DFT results

[r2SCAN+rVV10] Ta(110)/Mg2GeO4(110) junction (remark: this method failed a lab check: work of separation): work of separation (WoS) = 2.75 J m-2